compound, system, theory, remark, d(vac–C) for the 4 C atoms closest to the vacancy [Å]
zincblende silicon carbide, "vacancy on Si's site, charge state +2", DFT-HSE06, "rough, as its electronic state depends on the k-points; a lower structure may have been missed; this charge state may not be the stable one", 2.11